Simulation summary

trigonal In₃P₂As (P-3m1), substitutional Si on the P site, substituted fraction x = 1/8 by PET-OMAD-S (machine-learned potential) => substitution energy 1.0 eV
triclinic Li₉Al₄ (P-1), substitutional Ge on the Al site (site 1 of 2), substituted fraction x = 1/8 by SevenNet-0 (machine-learned potential) => substitution energy -0.6 eV
tetragonal KGaF₄ (I-4m2), substitutional Zn on the Ga site, substituted fraction x = 1/5 by r²SCAN+D3(BJ) (remark: doubtful: it includes the strain energy of another functional's geometry) => substitution energy 4.2 eV
orthorhombic YAlPAs (Pmm2), substitutional Te on the P site, substituted fraction x = 1/8 by DFT (PBEsol) => substitution energy 0.1 eV
CoNiSi4 (P4/mmm), Ru substituting for Co, 1 in 4 by DFT (PBE) => substitution energy 0.7 eV
In2PAs (P3m1), Ge substituting for In (next to 3 As and 1 P), 1 in 18 by DFT-LDA (remark: doubtful: it includes the strain energy of another functional's geometry) => substitution energy 0.8 eV
ZrTiO4 (C2/m), V substituting for Ti, 1 in 6 by DFT (PBEsol) => substitution energy 2.4 eV
rhombohedral Ir₄SiGe₃ (R3), substitutional Sb on the Si site, substituted fraction x = 1/4 by PW91 (remark: doubtful: it includes the strain energy of another functional's geometry) => substitution energy 1.4 eV